{"formula": "CaIrAlSn", "sg": "Cmc2_1", "case": "at 2 GPa", "xc": "DFT-PBEsol", "volume per atom [Å³ per atom]": 20}